DFT results

1. monoclinic Y2PdZn2 (#12): r2SCAN real permittivity ε′ at 633 nm -11, imaginary part of the dielectric constant at a wavelength of 633 nm 12
2. PtB (R-3m): r2SCAN real permittivity ε′ at 633 nm 3.3, imaginary part of the dielectric constant at a wavelength of 633 nm 16
3. orthorhombic Rh4ZnB3 (#47): r2SCAN real permittivity ε′ at 633 nm 1.3, imaginary part of the dielectric constant at a wavelength of 633 nm 15
4. hexagonal Nb2CoNi3 (#194): r2SCAN real permittivity ε′ at 633 nm -10, imaginary part of the dielectric constant at a wavelength of 633 nm 30